| Compound | System | Method | Remark | Energy of the heaped or upright form less the flat-lying form [eV] |
|---|---|---|---|---|
| a 3-atom Rh cluster on Ir(111) | unreacted with the surface | r²SCAN+rVV10 | this method missed its lab check | 2.16 |
| a 5-atom Ru cluster on monolayer MoSe2 | unreacted with the surface | rev-vdW-DF2 | the same calculation in r2SCAN+rVV10 missed its lab check; the flat form isn't level | -1.32 |
| Pd_4 on the (101) face of α-cristobalite SiO2, single silanol number 4.9 OH/nm² | unreacted on the surface | HSE06+D3(BJ)//r²SCAN+rVV10 | the same calculation in r2SCAN+rVV10 missed its lab check; may include a change of the surface itself; the flat form isn't level | -1.52 |
| ruthenium cluster (n = 6) on a bare ZrN(100) substrate | unreacted on the surface | RPBE | the same calculation in r2SCAN+rVV10 missed its lab check; the program warned about an electronic state; the flat form isn't level | -0.97 |
| nickel cluster (n = 3) on a bare alpha-phase Al2O3(0001) substrate | unreacted on the surface | r²SCAN+rVV10 | this method missed its lab check; the heaped form may be barely stable, or a saddle; the flat form isn't level | 0.80 |
| Mg_4 cluster on monolayer WSe2 | unreacted on the surface | GGA-PBEsol | the same calculation in r2SCAN+rVV10 missed its lab check | 0.03 |
| 6-atom Au cluster on bare Ti-terminated TiN(111) | unreacted on the surface | RPBE | the same calculation in r2SCAN+rVV10 missed its lab check; a larger cell may hold a lower, longer shape; the slab's magnetism may be an artefact | 0.94 |
| a 5-atom Mn cluster on W(110) | unreacted with the surface | GGA-PBEsol | the same calculation in r2SCAN+rVV10 missed its lab check | 1.17 |
| Ir_3 on Si(111):CH3, one CH3 per outermost Si atom | unreacted on the surface | r²SCAN+rVV10 | this method missed its lab check; may include a change of the surface itself; rests on an intact structure that is metastable against reacting with the surface; the flat form may be barely stable, or a saddle | -1.29 |
| copper cluster (n = 2) on a bare MgO(100) substrate | unreacted on the surface | r²SCAN+rVV10 | this method missed its lab check | -0.16 |
| a 2-atom Co cluster on monolayer 1T-PtSe2 | unreacted with the surface | r²SCAN+rVV10 | this method missed its lab check; rests on an intact structure that is metastable against reacting with the surface | 0.59 |
| 4-atom Ta cluster on bare θ-TaN(0001), ending in Ta | unreacted on the surface | r²SCAN+rVV10 | this method missed its lab check; the program warned about an electronic state; the slab's magnetism may be an artefact | 1.71 |
| 4-atom Al cluster on bare W-terminated WC(0001) | unreacted on the surface | r²SCAN+rVV10 | this method missed its lab check; a larger cell may hold a lower, longer shape | 1.69 |
| 2-atom Mo cluster on a free-standing MoS2 monolayer with 1/16 of the top-layer S atoms removed | unreacted on the surface | HSE06+D3(BJ)//r²SCAN+rVV10 | the same calculation in r2SCAN+rVV10 missed its lab check; only one of the forms has an atom in the vacancy; rests on an intact structure that is metastable against reacting with the surface; the program warned about an electronic state; the flat form isn't level | 2.94 |
| a 4-atom Mo cluster on monolayer WS2 | unreacted with the surface | r²SCAN+rVV10 | this method missed its lab check; the flat form isn't level | -0.62 |
| cluster of 4 Ag atoms on Pt(111) | unreacted on the surface | RPBE | the same calculation in r2SCAN+rVV10 missed its lab check | 0.40 |
| a 4-atom Au cluster on Ti(0001) | unreacted with the surface | r²SCAN+rVV10 | this method missed its lab check; the slab's magnetism may be an artefact | 1.52 |
| a 6-atom Ru cluster on bare AlN(10-10) | unreacted with the surface | rev-vdW-DF2 | the same calculation in r2SCAN+rVV10 missed its lab check; a larger cell may hold a lower, longer shape; the program warned about an electronic state; the flat form isn't level | 0.39 |
| copper cluster (n = 5) on a bare TaC(100) substrate | unreacted on the surface | r²SCAN+rVV10 | this method missed its lab check | -0.12 |
| adsorbed Sn 4-mer on O-modified Ru(0001) (2×2 adlayer, θ = 1/4, hcp threefold sites) | unreacted on the surface | GGA-PBEsol | the same calculation in r2SCAN+rVV10 missed its lab check | 0.57 |
| cobalt cluster (n = 5) on a bare RuO2(110) substrate | unreacted on the surface | GGA-PBEsol | the same calculation in r2SCAN+rVV10 missed its lab check; the slab's magnetism may be an artefact | -0.55 |
| 3-atom Cu cluster on bare bixbyite In2O3(111) | unreacted on the surface | rev-vdW-DF2 | the same calculation in r2SCAN+rVV10 missed its lab check | 0.07 |
| supported Mn_3 cluster on bare m-HfO2(-111) | unreacted on the surface | GGA-PBEsol | the same calculation in r2SCAN+rVV10 missed its lab check | 0.53 |
| 4-atom tantalum nucleus on the graphene surface | unreacted on the surface | GGA-PBEsol | the same calculation in r2SCAN+rVV10 missed its lab check | -0.94 |
| 5-atom Cu cluster on bare hexagonal La2O3(0001) | unreacted on the surface | GGA-PBEsol | the same calculation in r2SCAN+rVV10 missed its lab check | 0.05 |
| cluster of 5 gold atoms on an octahedrally coordinated (1T) HfS2 monolayer | unreacted on the surface | r²SCAN+rVV10 | this method missed its lab check; the flat form isn't level | -0.56 |
| Ru_4/CoSi2(111) (bare, Si-Co-Si-terminated) | unreacted on the surface | RPBE | the same calculation in r2SCAN+rVV10 missed its lab check; its magnetic state differs between methods; the flat form isn't level | 5.05 |
| copper cluster (n = 4) on a bare InP(110) substrate | unreacted on the surface | GGA-PBEsol | the same calculation in r2SCAN+rVV10 missed its lab check; an atom lies within the surface; rests on an intact structure that is metastable against reacting with the surface | -0.47 |
| cluster of 6 Mo atoms on Cu(111) | unreacted on the surface | RPBE | the same calculation in r2SCAN+rVV10 missed its lab check; a larger cell may hold a lower, longer shape; rests on an intact structure that is metastable against reacting with the surface | 0.10 |
| Cu_6 cluster on β-Si3N4(10-10) with 4.5 NH2 and 4.5 NH groups per nm² | unreacted on the surface | HSE06+D3(BJ)//r²SCAN+rVV10 | the same calculation in r2SCAN+rVV10 missed its lab check; may include a change of the surface itself | -0.07 |